DFT results

| compound | symmetry | system | method | result |
|---|---|---|---|---|
| BaMgAgGe2 | I-4m2 | Ge-site In, 1 in 18 | HSE06 hybrid DFT | density of states within about 0.4 eV of the Fermi level 0.234 states/eV per atom |
| Y2ScZn | P4mm | - | HSE06 hybrid DFT | density of states within about 0.4 eV of the Fermi level 0.912 states/eV per atom |
| Hf2Fe7 | C2/m | neutral vacant Fe site (site 3 of 3), 36-atom cell | DFT (PBEsol) | density of states within about 0.4 eV of the Fermi level 1.053 states/eV per atom; spin polarisation near the Fermi level -15.31 %; net spin moment of the cell 48.13 μB; largest spin moment on one atom 2.229 μB |
| Hf6BGe2 | P31m | Hf-site Ta (14-fold site), 1 in 18 | DFT (PBEsol) | density of states within about 0.4 eV of the Fermi level 0.576 states/eV per atom |
| BaAuIn2Si | I4mm | - | r2SCAN meta-GGA | density of states within about 0.4 eV of the Fermi level 0.335 states/eV per atom |
| Pd3Au2Al | C2/m | neutral Al vacancy, 36-atom cell | r2SCAN meta-GGA | density of states within about 0.4 eV of the Fermi level 0.294 states/eV per atom |
| Pd3Al | P4/mbm | neutral Al on the Pd site (12-fold site), 32-atom cell | r2SCAN meta-GGA | density of states within about 0.4 eV of the Fermi level 0.377 states/eV per atom |
| Y4Pd3Cu | Pmm2 | neutral Pd on the Cu site, 32-atom cell | r²SCAN+SOC | density of states within about 0.4 eV of the Fermi level 0.637 states/eV per atom |
| HfZrZn4 | F-43m | Hf-site Y, 1 in 4 | DFT (PBEsol) | density of states within about 0.4 eV of the Fermi level 0.933 states/eV per atom |
| Cs2TcCl4I2 | I4/mmm | - | r2SCAN meta-GGA | density of states within about 0.4 eV of the Fermi level 0.881 states/eV per atom |
| FeNb2S6 | - | S-site P (site 1 of 3) in a sheet, 1 in 18 | DFT (PBEsol) | density of states within about 0.4 eV of the Fermi level 0.434 states/eV per atom; spin polarisation near the Fermi level -21.10 %; net spin moment of the cell 5.538 μB; largest spin moment on one atom 2.185 μB |
| SrMgPt2Sn | I-4m2 | neutral Mg on the Pt site, 25-atom cell | r2SCAN meta-GGA | density of states within about 0.4 eV of the Fermi level 0.452 states/eV per atom |
| Au4In2Sb | P2_1/m | - | TM | density of states within about 0.4 eV of the Fermi level 0.410 states/eV per atom |
| LuIrAl | P-62m | Al-site Sn, 11.1% Sn | r2SCAN meta-GGA | density of states within about 0.4 eV of the Fermi level 0.484 states/eV per atom |
| Co2Pd3Ni | Cm | - | HSE06 hybrid DFT | density of states within about 0.4 eV of the Fermi level 0.350 states/eV per atom; spin polarisation near the Fermi level -31.73 % |
| FeCo2Ni | R3m | Ni-site Ga, 11.1% Ga | DFT (PBEsol) | density of states within about 0.4 eV of the Fermi level 1.147 states/eV per atom; spin polarisation near the Fermi level -40.30 %; net spin moment of the cell 53.54 μB; largest spin moment on one atom 2.261 μB |
| TaNiTe2 | Pmna | - | HSE06+D3(BJ) | density of states within about 0.4 eV of the Fermi level 0.327 states/eV per atom |
| MgRhZn | I4mm | Zn-site Ga, 1 in 9 | SOGGA | density of states within about 0.4 eV of the Fermi level 0.293 states/eV per atom |
| HfZr2CrN4 | I-4m2 | - | HSE06 hybrid DFT | density of states within about 0.4 eV of the Fermi level 0.235 states/eV per atom; spin polarisation near the Fermi level 18.44 %; largest spin moment on one atom 3.079 μB |
| Nb2WMo3 | Cmmm | - | r²SCAN+SOC | density of states within about 0.4 eV of the Fermi level 0.520 states/eV per atom |
| ScTiCu4Al2 | Fddd | Zr substituting for Sc, 1 in 4 | r2SCAN meta-GGA | density of states within about 0.4 eV of the Fermi level 0.319 states/eV per atom |
| Ti2Ni2Al | P4/mbm | - | BEEF-vdW | density of states within about 0.4 eV of the Fermi level 0.714 states/eV per atom |
| Sc2ZrGaN | P4/mmm | neutral vacant Sc site, 30-atom cell | mBEEF | density of states within about 0.4 eV of the Fermi level 0.478 states/eV per atom |
| Si4GeSn3 | Pmm2 | Si-site Ga (site 3 of 3), 1 in 16 | HSE06 hybrid DFT | density of states within about 0.4 eV of the Fermi level 0.153 states/eV per atom |